{"compound": "amorphous SiO2 with 4.1 OH per nm²", "system": "reaction O-[C3H9Si]* + HfCp2Me2 → O-Hf(C5H5)2Me* + [C3H9Si]Me (HfCp2Me2 = bis(cyclopentadienyl)dimethylhafnium) at a full inhibitor layer of (dimethylamino)trimethylsilane (bound by SiMe3(NMe2) + H* → SiC3H9* + C2H7N; 2.8 per nm²), 1.45 nm² cell, gas at 10 Pa", "method": "transition-state theory on HSE06-D3(BJ)//r2SCAN+rVV10", "remark": "not checked against measurements; a higher saddle may lie on the way; from a constrained structure, not a true saddle; one patch of a glass that a learned potential made; the slab has a lower form; with estimated vibrations", "log10 of the net rate per site in s⁻¹, ignoring competing reactions (150 °C)": -32.3, "log10 of the net rate per site in s⁻¹, ignoring competing reactions (250 °C)": -26.5, "log10 of the net rate per site in s⁻¹, ignoring competing reactions (350 °C)": -22.5}
{"compound": "pair of neutral Mg and Tc atoms in vacuum", "system": "lowest electronic state found, classical scattering by the repulsive part of the potential, by centre-of-mass energy", "method": "scalar-relativistic LDA", "remark": "not checked against measurements", "momentum-transfer cross section (at 100 eV) [Å²]": 3.55, "momentum-transfer cross section (at 300 eV) [Å²]": 2.07, "momentum-transfer cross section (at 1000 eV) [Å²]": 1.01, "momentum-transfer cross section (at 3000 eV) [Å²]": 0.479}